First-principles data

Calculations on CsCl-type InY with r2SCAN yield a bulk modulus of 62 GPa. With r2SCAN, we obtain for CsICl2 (space group Pa-3, No. 205) a bulk modulus of 8 GPa. Calculations on Ti3La2Na2O10 (space group I4/mmm, No. 139) with r2SCAN yield a bulk modulus of 146 GPa. Calculations on ZrHf3 (space group R3m, No. 160) with r2SCAN yield a bulk modulus of 102 GPa. Calculations on PtPdNiGe (space group Fmmm, No. 69) with r2SCAN yield a bulk modulus of 198 GPa. With r2SCAN+rVV10, we obtain for Rb2TlIn2 (space group I4/mmm) a bulk modulus of 21 GPa. Calculations on EuZn2Sb2 (space group P-3m1) with r2SCAN yield a bulk modulus of 49 GPa. With r2SCAN, we obtain for IrSbAs (space group P2_1/c, No. 14) a bulk modulus of 149 GPa. With r2SCAN+rVV10, we obtain for K3Te2Se (space group P-62m, No. 189) a bulk modulus of 17 GPa. Calculations on double perovskite DyBa2SbO6 with PBE yield a bulk modulus of 130 GPa. With r2SCAN, we obtain for InAgBa (space group P-6m2, No. 187) a bulk modulus of 34 GPa. Calculations on Ta5Ge3B (space group P6_3/mcm, No. 193) (non-spin-polarized) with PBE yield a bulk modulus of 202 GPa. Calculations on Be2LuEu2Si4 (space group Amm2, No. 38) with r2SCAN yield a bulk modulus of 81 GPa. Calculations on BaZnO2 (space group P3121) with PBE yield a bulk modulus of 83 GPa. With r2SCAN, we obtain for ZnPd2Mg (space group I4/mmm, No. 139) a bulk modulus of 131 GPa. With r2SCAN, we obtain for PbSnO3 (space group R3c) a bulk modulus of 134 GPa.